hydrolysis of the Si–C bond of Si(CH$_3$)(OH)$_2$-CH$_3$ (a low-k organosilicate cluster model) in aqueous solution, alt. to lowest path found, direct mechanism with no adduct intermediate, pure H₂O, 3 additional explicit H₂O
functional: PBE0-D3(BJ)/SMD//B3LYP-D4
remark: this method missed its lab check
activation free energy at 25 °C (largest rise from the reactants or any earlier minimum): 209.5 kJ/mol